DFT results

crystal  space group  theory  calculated VBM–CBM gap [eV]
InSc₂B₂N₅  P1̄, #2  hybrid DFT (HSE06)  2.44